| Compound | Symmetry | Theory | Remark | Energy of mixing from ZrN and HfN in the Fm-3m structure [meV/atom] |
|---|---|---|---|---|
| HfZrN2 (hafnium zirconium nitride) | No. 123 | WC | doubtful: it includes the strain energy of another functional's geometry | -2.253 |